r²SCAN+rVV10 predicts that the etch step *OH + *OH → *O + H2O(g) (H2O forming from OH and a neighbouring OH; once the site has reacted with 2 HF) on bare monoclinic WO3(001) (1.08 nm² cell) has a Bader atomic charge of the reacting tungsten atom in the transition-state structure of 3.15 e and a Bader atomic charge of the reacting hydrogen atom in the transition-state structure of 0.65 e.